{"compound": "half-Heusler LiAlSi", "method": "DFT-HSE06", "calculated direct band gap [eV]": 2.29, "mass density [g/cm3]": 2.00, "energy relative to competing phases [meV per atom]": -110}
{"compound": "tetragonal La2CuTiO6", "space_group": "P4/mmm, #123", "method": "r²SCAN+U", "mass density [g/cm3]": 6.67, "energy relative to competing phases [meV per atom]": 86}